{"formula": "Y₅Ir₂Sb", "sg": "Fmmm, #69", "case": "neutral Y vacancy (V_{Y}) (3-fold site), 32-atom cell", "xc": "DFT (r2SCAN)", "density of electronic states g(E) within roughly 0.4 eV on either side of the Fermi level [states/eV per atom]": 0.792}